Calculated properties

r2SCAN+rVV10 run on single Y atom on free-standing graphene with a divacancy whose rim is decorated with one H on each of its 4 atoms, at the site with the largest binding energy (remark: the spin state depends on the k-mesh) finished: site-projected moment of Y (Hirshfeld scheme) = 0.00 μB, total magnetic moment = 0 μB
r2SCAN+rVV10 run on one Y atom on defect-free freestanding single-layer InSe, at the site with the largest binding energy (remark: the spin state depends on the k-mesh; a lower state that displaces an atom of the sheet isn't counted) finished: site-projected moment of Y (Hirshfeld scheme) = 0.04 μB, total magnetic moment = 1 μB